Calculated properties

1. Ba2ZnPdO4 [C2/c]: DFT-r2SCAN E_f -2.01 eV atom⁻¹
2. Hf1 O8 Th3 [Pm-3m]: DFT-r2SCAN total magnetic moment per atom 0.00 μB per atom
3. Ba1 Hg1 Sn1 Te4 [I222]: G0W0@r2SCAN (with r2SCAN's spin-orbit coupling added) theoretical direct QP gap (G₀W₀+SOC) 1.19 eV, theoretical direct QP gap minus fundamental QP gap (G_0W_0, SOC included) 0.47 eV
4. Sb3 Sn1 Sr1 Y1 [P4mm]: DFT-r2SCAN E_f -0.69 eV atom⁻¹
5. Cu2 Ni1 O5 W1 [C2/m]: r2SCAN+U (remark: the magnetic order is undecided) total magnetic moment per atom 0.00 μB per atom
6. PdSi3 [I-4m2]: DFT-r2SCAN E_f -0.22 eV atom⁻¹
7. GdV [P21/c]: DFT-r2SCAN average volume per atom 24.0 Å³/atom
8. Al2 O6 W1 [Pbcn]: DFT-HSE06 theoretical band gap 4.02 eV